| compound | symmetry | system | method | remark | result |
|---|---|---|---|---|---|
| PbC2O4·2H2O | Pnma | (011) surface, ending in H (out of OH) over O (out of OH) and H | r²SCAN+rVV10 | - | outward relaxation of surface H atoms relative to the slab center -0.71 Å |
| (100) half-Heusler titanium nickel tin surface | F-43m, no. 216 | top layer half a plane of Ni, then TiSn | r²SCAN | - | outward relaxation of surface Ni atoms relative to the slab center -0.24 Å |
| (10-10) CaAl12Si4O27 surface | P-3, no. 147 | top layer O, then AlO, O and O | r²SCAN | - | outward relaxation of surface O atoms relative to the slab center -1.35 Å |
| Ca3Pd7Si4 | C2/m | (001) surface, ending in half a plane of Pd over Pd and Ca | r²SCAN | - | outward relaxation of surface Pd atoms relative to the slab center -0.27 Å |
| (010) AuAlSe2 surface | Ibam, no. 72 | top layer Se, then AuAl | r²SCAN+rVV10 | - | outward relaxation of surface Se atoms relative to the slab center 0.02 Å |
| (100) LaNiPtGa2 surface | P4/nmm, no. 129 | top layer LaNiPtGa2, then LaNiPtGa2 | r²SCAN | - | outward relaxation of surface La atoms relative to the slab center -0.23 Å; outward relaxation of surface Ni atoms relative to the slab center -0.33 Å; outward relaxation of surface Pt atoms relative to the slab center -0.06 Å; outward relaxation of surface Ga atoms relative to the slab center 0.10 Å |
| (100) Ca19In8N7 surface | Fm-3m, no. 225 | top layer In4N, then 5 Ca | r²SCAN | - | outward relaxation of surface N atoms relative to the slab center -0.07 Å; outward relaxation of surface In atoms relative to the slab center -0.15 Å |
| naldrettite (Pd2Sb) | - | (010)-oriented surface, top layer Sb, then Pd and Pd | r²SCAN | - | outward relaxation of surface Sb atoms relative to the slab center -0.15 Å |
| (100) AgInGa4Te8 surface | C2, no. 5 | top layer Te (out of GaTe2), then GaTe (out of GaTe2) and Te | r²SCAN+rVV10 | - | outward relaxation of surface Te atoms relative to the slab center 0.05 Å |
| (010) Ba2Si5N8 surface | Pmn2_1, no. 31 | top layer Si, then 2 N | r²SCAN | - | outward relaxation of surface Si atoms relative to the slab center -0.05 Å |
| SrNb2O6 (strontium metaniobate) | P2_1/c, no. 14 | (10-1)-oriented surface, top layer O (out of Nb2O), then O, O, O, 2 Nb (out of Nb2O) and O | r²SCAN | - | outward relaxation of surface O atoms relative to the slab center -1.68 Å |
| (110) B1 strontium telluride surface | - | top layer half a plane of SrTe, then SrTe | r²SCAN+rVV10 | - | outward relaxation of surface Sr atoms relative to the slab center -0.25 Å; outward relaxation of surface Te atoms relative to the slab center 0.01 Å |
| (100) TiRhSi surface | Pnma, no. 62 | top layer Ti, then Rh | r²SCAN | - | outward relaxation of surface Ti atoms relative to the slab center -0.42 Å |
| (010) BeSnAsP surface | I2_12_12_1, no. 24 | top layer As, then half a plane of P and Be2Sn2 | r²SCAN | - | outward relaxation of surface As atoms relative to the slab center -0.07 Å |
| MgSn5Te6 | C2/m | (010) surface, ending in Sn2Te2 over MgSnTe2 | r²SCAN+rVV10 | - | outward relaxation of surface Te atoms relative to the slab center -0.03 Å; outward relaxation of surface Sn atoms relative to the slab center -0.18 Å |
| B-type Sc2O3 | C2/m | (100) surface, ending in half a plane of O over ScO | r²SCAN | - | outward relaxation of surface O atoms relative to the slab center -0.26 Å |
| SrRuO3 (SRO) | P2_1/m, no. 11 | (100)-oriented surface, top layer O, then Sr | r²SCAN | - | outward relaxation of surface O atoms relative to the slab center -0.04 Å |
| (001) Li4NpO5 surface | I4/m, no. 87 | top layer Li4NpO5, then Li4NpO5 | r²SCAN | - | outward relaxation of surface Np atoms relative to the slab center 0.04 Å; outward relaxation of surface Li atoms relative to the slab center -0.16 Å |
| perovskite MnVO3 | Pnma | (120) surface, ending in O (out of MnO2) over O, MnO (out of MnO2) and 2 V | r²SCAN | - | outward relaxation of surface O atoms relative to the slab center -0.15 Å |
| BaPtF6 (barium hexafluoroplatinate) | R-3m, no. 166 | (01-12)-oriented surface, top layer F, then 2 F | r²SCAN | - | outward relaxation of surface F atoms relative to the slab center -0.07 Å |
| LaIr2GaP | P4/nmm | (112) surface, ending in P over Ir | r²SCAN | - | outward relaxation of surface P atoms relative to the slab center -0.13 Å |
| YRh2 | Fd-3m | (110) surface, ending in half a plane of Rh over YRh | r²SCAN | - | outward relaxation of surface Rh atoms relative to the slab center -0.21 Å |
| (01-18) calcite-type nickel carbonate surface | - | top layer O, then NiCO | r²SCAN+U | - | outward relaxation of surface O atoms relative to the slab center -0.10 Å |
| (001) RbAg3Te2 surface | C2/m, no. 12 | top layer Rb, then Te | r²SCAN+rVV10 | - | outward relaxation of surface Rb atoms relative to the slab center -0.42 Å |
| SrGeO3 (strontium germanate) | P2_1/c, no. 14 | (001)-oriented surface, top layer SrO, then O | r²SCAN | - | outward relaxation of surface O atoms relative to the slab center -0.07 Å; outward relaxation of surface Sr atoms relative to the slab center -0.38 Å |
| LiTaO2 | P63/mmc | (0001) surface, ending in half a plane of Li over O | r²SCAN | The ionisation energy lies outside the usual range, so it may be wrong | outward relaxation of surface Li atoms relative to the slab center -0.39 Å |
| (111) SrIr2B2 surface | Fddd, no. 70 | top layer Sr, then B | r²SCAN | - | outward relaxation of surface Sr atoms relative to the slab center 0.14 Å |
| (310) Ti2In5 surface | P4/mbm, no. 127 | top layer In, then Ti | r²SCAN | - | outward relaxation of surface In atoms relative to the slab center 0.17 Å |
| (10-10) CoSn surface | P6/mmm, no. 191 | top layer half a plane of CoSn, then Sn | r²SCAN | - | outward relaxation of surface Co atoms relative to the slab center -0.16 Å; outward relaxation of surface Sn atoms relative to the slab center 0.01 Å |
| Gd2CuO4 | I4/mmm | (103) surface, ending in half a plane of O over O and Gd | r²SCAN | - | outward relaxation of surface O atoms relative to the slab center -0.38 Å |
| (110) pentlandite-type Co8RuS8 surface | - | top layer half a plane of Co4S4, then Co4RuS4 and Co4S4 | r²SCAN | - | outward relaxation of surface Co atoms relative to the slab center -0.03 Å; outward relaxation of surface S atoms relative to the slab center 0.07 Å |
| (010) delta1-lithium zinc phosphate surface | - | top layer O, then LiZnPO2 | r²SCAN | - | outward relaxation of surface O atoms relative to the slab center -0.34 Å |